{"compound": "indium gallium bismuth sulfide (InGaBi2S2)", "space_group": "Cm", "system": "[001], [010] shear strain component = +1.12%", "method": "r2SCAN+D3(BJ)", "remark": "without LO-TO splitting", "highest zone-center phonon frequency [cm⁻¹]": 293}
{"compound": "Hf-Au compound Hf5Au", "space_group": "P4/mmm", "method": "MACE-MPA-0 (machine-learned potential)", "remark": "without LO-TO splitting", "highest zone-center phonon frequency [cm⁻¹]": 132}
{"compound": "Sn3GeO8", "space_group": "C2/m", "method": "DFT-r2SCAN", "remark": "without LO-TO splitting", "highest zone-center phonon frequency [cm⁻¹]": 784}
{"compound": "strontium calcium fluoride (SrCa2F6)", "space_group": "P-31m", "system": "biaxial ε_∥ = +1.6%, (0001) plane", "method": "PET-OMat-S (machine-learned potential)", "remark": "without LO-TO splitting", "highest zone-center phonon frequency [cm⁻¹]": 369}